Calculations on an O vacancy in amorphous InGaZnO4 (cooled at 3 K/ps) (168-atom sample no. 4, Fermi level at the conduction band minimum, against ½O2) with DD-PBE0 (remark: a learned potential made the glass; not checked against measurements) yield a lowest formation energy plus long-range migration barrier (charge +2) of 4.72 eV.